First-principles data

| Compound | Space group | System | Functional | Mean electron mass [m_e] |
|---|---|---|---|---|
| tetragonal barium tetrafluorostannate | - | under biaxial strain of -2.4% in the (001) plane, other dimensions fixed | PBE+D3(BJ) | 0.62 |
| BiSbSe₃ | No. 9 | - | DFT (PBE) | 0.24 |